Simulation summary

| crystal | space group | system | theory | remark | result |
|---|---|---|---|---|---|
| cubic Mo | Im-3m, #229 | freestanding 2.9-nm-thick (110)-oriented thin film, 13 atomic layers thick, top surface covered by an ordered hydrogen overlayer at 7.1 atoms nm⁻² | RPBE on rescaled r²SCAN geometries | not checked against measurements | adsorption energy per H atom relative to ½ H2 (negative = bound, no ZPE) -0.61 eV |
| amorphous InGaZnO4 | - | O atom (bonded to 2 Ga and 1 Zn at 1.85 to 1.96 Å), defect-free, quenched sample 5 | LAK on r²SCAN geometries | such values missed their lab check; a learned potential made the glass | ¹⁷O quadrupolar coupling constant C_Q 5.53 MHz |